Computed values

crystal, symmetry, case, functional, remark, result
monoclinic Zr2ZnAs, No. 11, -, DFT (r2SCAN), -, net magnetic moment μ 0.00 Bohr magnetons per atom
Rh4Zn3As, P4/mmm, (100) surface, RPBE, "on the RhZn side of (100), nearest to Rh", DFT-RPBE H2 dissociation barrier starting from the gas-phase molecule 0.07 eV
1T-vanadium disulfide, -, -, r2SCAN+rVV10, -, energy of exfoliation 23.7 meV Å⁻²
POBr2F, Pnma, (010) surface, r2SCAN+rVV10, -, surface energy σ 0.12 J/m^2